Calculated properties

| Compound | Symmetry | Method | Remark | ΔH_f [eV atom⁻¹] |
|---|---|---|---|---|
| Co2AgSn4 | No. 166 | PET-OMat-S (machine-learned potential) | - | -0.04 |
| SiGe7N16 | R-3 | GGA-PBEsol | - | -0.05 |
| 1T-niobium ditelluride | - | r²SCAN | doubtful: it includes the strain energy of another functional's geometry | -0.50 |
| PdPtGe | I-4m2 | LDA | doubtful: it includes the strain energy of another functional's geometry | -0.35 |
| La6PSb5 | No. 12 | r²SCAN | - | -1.56 |
| RhPt | No. 129 | OFR2 | doubtful: it includes the strain energy of another functional's geometry | -0.02 |
| Nb4Mo2SiGe3 | No. 38 | HSE | - | -0.45 |
| Pd4SeS7 | No. 156 | HSE06+D3(BJ) | doubtful: it includes the strain energy of another functional's geometry | -0.31 |